DFT results

rev-vdW-DF2 run on hydrogen-terminated silicon (100)-(2×1) with one hydrogen atom at each end of every dimer, band of the antisymmetric C-H stretch of CH3 bonded to N (the lower in wavenumber of 2 such; 5 modes per cell) at the reacting site after the step Si-H* + HfCp(NMe2)3 → Si-Hf(C5H5)(NMe2)2* + HNMe2, simulation cell of 1.2 nm² (remark: the product may have lower forms) finished: intensity-weighted ⟨ν̃_harm⟩ = 2905 cm⁻¹
GGA-PBEsol run on SiO₂ (amorphous, surface OH: 4.1 nm⁻²), band of the O-H stretch of weakly hydrogen-bonded OH bonded to Si (the higher in wavenumber of 2 such; one mode per cell) at the reacting site before the step O-H* + O-MoCl4* → (O)2MoCl3* + HCl (earlier: MoCl5 binds at O-H and loses Cl as HCl), simulation cell of 1.5 nm² (remark: such values missed their lab check in r2SCAN+rVV10; one small patch, and a learned potential made the glass) finished: harmonic vibrational wavenumber ν̃ = 3568 cm⁻¹